PBEsol on r²SCAN+rVV10 geometries gives a parallel-plate capacitor of wurtzite-type Al₀.₈₆B₀.₁₄N(0001) with both W(111) plates grounded (single-domain ordered alloy film of 8 cation planes, less abundant cation in zigzag chains, atomically sharp contacts to bcc tungsten strained to the film) (remark: the same calculation in HSE06 missed its lab check) an electron Schottky barrier height with polarization pointing away from the interface of 2.54 eV, a conduction-band offset from the electrode Fermi level (P toward the interface) of 1.92 eV, a φBp at the interface where P points from the electrode into the film of 1.83 eV and a Schottky barrier for holes ΦBp (P toward the contact) of 2.45 eV. DD-PBE0 on HSE06 geometries gives Si on Ga's site next to a vacancy of P in zinc-blende GaP in F-43m (charge -1, spin 1/2, about C1 symmetry, nucleus: P with 4 Ga at 2.35 to 2.41 Å, 2.41 Å from the atom with the most spin) (remark: a lower, rearranged state exists) a spin density integrated over the atom's Voronoi cell of 0.070 electrons. DFT (r2SCAN) predicts that an O atom (bonded to 1 Ga and 3 Zn at 1.88 to 2.11 Å) (the higher in coupling of 2 such) in amorphous ternary oxide containing gallium and zinc in a mole ratio of 1 to 1 (non-defective cell, melt-quench realization 4) (remark: such values missed their lab check; a learned potential made the glass) has a ¹⁷O quadrupole coupling constant (C_Q) of 2.33 MHz and an asymmetry parameter of the nuclear quadrupole interaction of 0.19. ωB97X-D3(BJ) predicts that the gas-phase ligand exchange Pt(acac)2 + SiH(CH3)3 → PtH(acac) + Si(CH3)3(OC(CH3)(CHC(CH3)(O))) (acac: acetylacetonate) has an entropy of the singlet transition state for step 1 of 2 relative to the separated reactants at 298 K and 1 bar of -143.0 J/(mol K) and a ZPE(TS) − ΣZPE(separated reactants) for step 1 of 2 on the singlet path of 0.5 kJ mol⁻¹. DFT (r2SCAN) gives an extra Mo atom in amorphous ZrO2 (charge +6, mean over cells' lowest sites) (remark: this method missed its lab check; a learned potential made the glass) a nearest-neighbor distance of Mo of 1.80 angstrom. r²SCAN+rVV10//rev-vdW-DF2 gives the reaction Ir(MeCp)(cod)* → Ir(cyclo[C(CH2)CHCHCHCH])(cod)* + H* on Ir(211) precovered with 7.7 CO per nm² (1.82 nm² cell, cod: 1,5-cyclooctadiene) (remark: the same calculation in rev-vdW-DF2 missed its lab check on clean surfaces' barriers) a forward activation barrier from the adsorbed reactant of 0.56 eV. RPBE-D3//r²SCAN+rVV10 predicts that SiH(NMe2)3 adsorbed on Si0.5Ge0.5(100), with OH on each dimer's Si and H on its Ge, on alternate sides of the row (molecular adsorption, coverage 0.82 nm⁻²) (remark: not checked against measurements; one random arrangement of the alloy) has an E_slab+ads − E_slab − E_ads,free of -0.74 eV. harmonic transition-state theory on RPBE//rev-vdW-DF2 predicts that the reaction SiH4* → SiH3* + H* on Si-terminated PtSi(011) (axes b < a < c) precovered with 3.8 CH3 per nm² (in-plane cell area 1.58 nm²) (remark: the reactant is unbound in this method, so this means little) has a log10 kf(200 °C) in s⁻¹ of 3.7, a log10 kf(300 °C) in s⁻¹ of 5.0 and a log10 kf(400 °C) in s⁻¹ of 5.9.